Computed values

IrRuCaC2 (#119) / DFT (r2SCAN) / ε2 at 0.5 eV excluding the intraband (Drude) term: 12 / ε2 at 0.75 eV excluding the intraband (Drude) term: 11 / ε2 at 1 eV excluding the intraband (Drude) term: 12 / ε2 at 1.25 eV excluding the intraband (Drude) term: 11 / ε2 at 1.5 eV excluding the intraband (Drude) term: 9.7 / ε2 at 2 eV excluding the intraband (Drude) term: 13
Ti2Hf2C3 (#12) / DFT (r2SCAN) / ε2 at 0.5 eV excluding the intraband (Drude) term: 23 / ε2 at 0.75 eV excluding the intraband (Drude) term: 16 / ε2 at 1 eV excluding the intraband (Drude) term: 17 / ε2 at 1.25 eV excluding the intraband (Drude) term: 21 / ε2 at 1.5 eV excluding the intraband (Drude) term: 17 / ε2 at 2 eV excluding the intraband (Drude) term: 13
Zr2YN3 (#139) / DFT (r2SCAN) / ε2 at 0.5 eV excluding the intraband (Drude) term: 65 / ε2 at 0.75 eV excluding the intraband (Drude) term: 15 / ε2 at 1 eV excluding the intraband (Drude) term: 6.4 / ε2 at 1.25 eV excluding the intraband (Drude) term: 2.5 / ε2 at 1.5 eV excluding the intraband (Drude) term: 3.0 / ε2 at 2 eV excluding the intraband (Drude) term: 1.1
W2AlSi3 (P4mm) / DFT (r2SCAN) / ε2 at 0.5 eV excluding the intraband (Drude) term: 28 / ε2 at 0.75 eV excluding the intraband (Drude) term: 13 / ε2 at 1 eV excluding the intraband (Drude) term: 14 / ε2 at 1.25 eV excluding the intraband (Drude) term: 8.8 / ε2 at 1.5 eV excluding the intraband (Drude) term: 7.3 / ε2 at 2 eV excluding the intraband (Drude) term: 8.8
ordered BaMg1.5Zn0.5 (#166) / DFT (r2SCAN) / ε2 at 0.5 eV excluding the intraband (Drude) term: 75 / ε2 at 0.75 eV excluding the intraband (Drude) term: 66 / ε2 at 1 eV excluding the intraband (Drude) term: 37 / ε2 at 1.25 eV excluding the intraband (Drude) term: 19 / ε2 at 1.5 eV excluding the intraband (Drude) term: 17 / ε2 at 2 eV excluding the intraband (Drude) term: 10
RuThH3 (#63) / DFT (r2SCAN) / ε2 at 3 eV excluding the intraband (Drude) term: 15 / ε2 at 5 eV excluding the intraband (Drude) term: 6.0
Bi2Sc4PSe (#10) / DFT (r2SCAN) / ε2 at 0.5 eV excluding the intraband (Drude) term: 9.5 / ε2 at 0.75 eV excluding the intraband (Drude) term: 9.8 / ε2 at 1 eV excluding the intraband (Drude) term: 11 / ε2 at 1.25 eV excluding the intraband (Drude) term: 12 / ε2 at 1.5 eV excluding the intraband (Drude) term: 12 / ε2 at 2 eV excluding the intraband (Drude) term: 12
CuPd2Hf (#59) / DFT (r2SCAN) / ε2 at 3 eV excluding the intraband (Drude) term: 17 / ε2 at 5 eV excluding the intraband (Drude) term: 10